First-principles data

When Mo3Pt [P2/m] is calculated with HSE12s (remark: without LO-TO splitting), the maximum zone-center phonon frequency (no LO-TO splitting) is 244 cm⁻¹. We ran MACE-MPA-0 (machine-learned potential) on TiNb2C2 [R-3m] (remark: without LO-TO splitting) and found that its maximum zone-center phonon frequency (no LO-TO splitting) is 643 cm⁻¹.